Formula, Space group, System, Functional, Remark, Surface energy [J/m²]
ScAlGe (scandium aluminum germanide), "P4/nmm, #129", "(100) facet, 7.7 Å thick film", HSE, doubtful: it includes the strain energy of another functional's geometry, 1.2
Ca-Ag-In compound Ca2AgIn, "Fm-3m, #225", "(110) facet, 10.5 Å thick film", GGA-PBEsol, -, 0.7
UNi2As2 (uranium nickel arsenide), "P4/nmm, #129", "(100) facet, 4.1 Å thick film", BEEF-vdW, doubtful: it includes the strain energy of another functional's geometry, 0.9
Pd-Cu compound Pd5Cu4, "I4/mmm, #139", "(101) facet, 10.1 Å thick film", SOGGA, doubtful: it includes the strain energy of another functional's geometry, 2.0